DFT results

Within HISS+SOC, a free-standing 2D crystal of CaTlI3 (P2_1/m, No. 11) (2L) is found to have a theoretical min. direct gap of 3.835 eV.

Within r2SCAN+D3(BJ), a sheet of HfSnS4 (C2/c) (1 layer) is found to have a theoretical min. direct gap of 1.600 eV.

BeAg2SnS4 (I-4, No. 82) was studied in r2SCAN+D3(BJ), where its theoretical min. direct gap equals 1.472 eV.

Within HSE06, the (11-20) face of In3AlSb4 (P3m1, No. 156) (4.5 Å thick film) is found to have a theoretical min. direct gap of 2.001 eV.